First-principles data

Crystal  Symmetry  Case  Method  Computed minimum direct band gap [eV]  experiment
SnSi6C7  R3m  -  HSE06  3.375  -
InGaSTe  Fmmm  -  HSE06  0.571  -
B3 zinc oxide  -  (111) plane strained biaxially by +3%  GW (G0W0@PBE)  1.433  unstrained ZnO (zinc blende, F-43m): band gap = 3.27 eV
MgAg2SiS4  I-4  under biaxial strain of +4.5% in the (001) plane, other dimensions fixed  HSE06@PBE  2.861  -